Simulation summary

## CoPt9In2 (space group P4/mmm, No. 123)
r2SCAN meta-GGA results
first-neighbor distance r(Co–Pt): 2.72 Å
closest Pt–Pt contact distance: 2.72 Å
first-neighbor distance r(Pt–In): 2.80 Å

## YBi2O4Se (space group P4/mmm)
r2SCAN meta-GGA results
first-neighbor distance r(Bi–O): 2.23 Å
first-neighbor distance r(Y–O): 2.37 Å
first-neighbor distance r(Bi–Se): 3.44 Å

## Mg5O4(OH)2 (space group P-3m1, No. 164)
r²SCAN+rVV10 results
first-neighbor distance r(O–H): 0.96 Å
first-neighbor distance r(Mg–O): 2.03 Å

## Ag2Au3Zn6 (space group Cmmm, No. 65)
r2SCAN meta-GGA results
first-neighbor distance r(Au–Zn): 2.67 Å
first-neighbor distance r(Ag–Zn): 2.70 Å
first-neighbor distance r(Ag–Au): 2.80 Å

## Mo2P3 (space group P-6m2)
r2SCAN meta-GGA results
closest P–P contact distance: 2.17 Å
first-neighbor distance r(Mo–P): 2.40 Å

## Fr2NaI (space group P4/mmm, No. 123)
r²SCAN+rVV10 results
first-neighbor distance r(Fr–I): 4.02 Å
first-neighbor distance r(Fr–Na): 4.56 Å

## Na2RuCl6 (space group P2_1/c, No. 14)
r2SCAN meta-GGA results
first-neighbor distance r(Ru–Cl): 2.32 Å
first-neighbor distance r(Na–Cl): 2.80 Å

## CsPaAt6 (space group R-3m, No. 166)
r²SCAN+rVV10 results
first-neighbor distance r(Pa–At): 3.03 Å
first-neighbor distance r(Cs–At): 4.21 Å

## C32H16F12N6O4S8Zn (space group P-1, No. 2)
r²SCAN+rVV10 results
first-neighbor distance r(C–H): 1.08 Å
first-neighbor distance r(C–O): 1.25 Å
first-neighbor distance r(C–N): 1.30 Å
closest C–C contact distance: 1.34 Å
first-neighbor distance r(C–F): 1.34 Å
first-neighbor distance r(C–S): 1.71 Å

## Au4In3Sn (space group Pmm2, No. 25)
r2SCAN meta-GGA results
first-neighbor distance r(Au–In): 2.79 Å
first-neighbor distance r(Au–Sn): 2.80 Å

## Rb2CuNiO4 (space group Fdd2, No. 43)
r²SCAN+U results
first-neighbor distance r(Ni–O): 1.78 Å
first-neighbor distance r(Cu–O): 1.81 Å
first-neighbor distance r(Rb–O): 2.67 Å

## Ra2MnThO6 (space group Fm-3m, No. 225)
r²SCAN+U results
first-neighbor distance r(Mn–O): 1.95 Å
first-neighbor distance r(Th–O): 2.29 Å
first-neighbor distance r(Ra–O): 3.00 Å

## LaAgAsO (space group P4/nmm, No. 129)
r2SCAN meta-GGA results
first-neighbor distance r(La–O): 2.39 Å
first-neighbor distance r(Ag–As): 2.66 Å

## ZrTiSn (space group P-62m, No. 189)
r2SCAN meta-GGA results
first-neighbor distance r(Ti–Sn): 2.72 Å
first-neighbor distance r(Zr–Sn): 2.99 Å

## Sr2CdReO6 (space group C2/m)
r2SCAN meta-GGA results
first-neighbor distance r(Re–O): 1.87 Å
first-neighbor distance r(Cd–O): 2.24 Å
first-neighbor distance r(Sr–O): 2.52 Å

## CuBe2 (space group Fd-3m)
r2SCAN meta-GGA results
closest Be–Be contact distance: 2.11 Å
first-neighbor distance r(Cu–Be): 2.47 Å

## YMg3P3 (space group P6_3/mmc, No. 194)
r2SCAN meta-GGA results
first-neighbor distance r(Mg–P): 2.41 Å
first-neighbor distance r(Y–P): 2.90 Å

## LiAgPd2F6 (space group R3)
r2SCAN meta-GGA results
first-neighbor distance r(Li–F): 2.03 Å
first-neighbor distance r(Pd–F): 2.15 Å
first-neighbor distance r(Ag–F): 2.31 Å

## C2H16N4O18P2U2 (space group P-1, No. 2)
r²SCAN+rVV10 results
first-neighbor distance r(U–O): 1.78 Å

## Sr2Zn4In3Ga (space group P-4m2)
r2SCAN meta-GGA results
first-neighbor distance r(Zn–In): 2.67 Å
first-neighbor distance r(Zn–Ga): 2.70 Å
first-neighbor distance r(Sr–Zn): 3.45 Å

## Y4Zn2InAl (space group R-3m)
r2SCAN meta-GGA results
first-neighbor distance r(Y–Zn): 3.06 Å
first-neighbor distance r(Y–Al): 3.08 Å
first-neighbor distance r(Y–In): 3.16 Å

## Sr2PdCu4Ga3 (space group P-4m2, No. 115)
r2SCAN meta-GGA results
first-neighbor distance r(Cu–Ga): 2.45 Å
first-neighbor distance r(Pd–Cu): 2.55 Å
first-neighbor distance r(Sr–Cu): 3.23 Å

## LiTmSiO4 (space group Pnma, No. 62)
r2SCAN meta-GGA results
first-neighbor distance r(Si–O): 1.61 Å
first-neighbor distance r(Li–O): 2.15 Å
first-neighbor distance r(Tm–O): 2.18 Å

## La5Ir2 (space group C2/c, No. 15)
r2SCAN meta-GGA results
first-neighbor distance r(La–Ir): 2.79 Å

## CuRuI6 (space group C2/m)
r²SCAN+U+rVV10 results
first-neighbor distance r(Ru–I): 2.69 Å
first-neighbor distance r(Cu–I): 2.72 Å

## NaTl3Os2O9 (space group Cmcm, No. 63)
r2SCAN meta-GGA results
first-neighbor distance r(Os–O): 1.77 Å
first-neighbor distance r(Na–O): 2.34 Å
first-neighbor distance r(Tl–O): 2.89 Å

## Sr2Pt2Zn15 (space group R-3m, No. 166)
r2SCAN meta-GGA results
closest Zn–Zn contact distance: 2.55 Å
first-neighbor distance r(Pt–Zn): 2.72 Å
first-neighbor distance r(Sr–Pt): 3.07 Å

## CdMnV2O7 (space group C2, No. 5)
r²SCAN+U results
first-neighbor distance r(V–O): 1.69 Å
first-neighbor distance r(Mn–O): 2.14 Å
first-neighbor distance r(Cd–O): 2.22 Å

## Ca2MgIr2 (space group C2/c, No. 15)
r2SCAN meta-GGA results
closest Ir–Ir contact distance: 2.51 Å
first-neighbor distance r(Mg–Ir): 2.63 Å
first-neighbor distance r(Ca–Ir): 3.02 Å

## V3B3C (space group Cmcm)
r2SCAN meta-GGA results
closest B–B contact distance: 1.71 Å
first-neighbor distance r(V–C): 1.94 Å
first-neighbor distance r(V–B): 2.18 Å

## Ba6Sn2NS (space group Fm-3m)
r²SCAN+rVV10 results
first-neighbor distance r(Ba–N): 2.70 Å
first-neighbor distance r(Ba–S): 3.03 Å
first-neighbor distance r(Ba–Sn): 4.06 Å

## SrCu4As2 (space group P4_2/mnm, No. 136)
r2SCAN meta-GGA results
first-neighbor distance r(Cu–As): 2.51 Å
first-neighbor distance r(Sr–As): 3.02 Å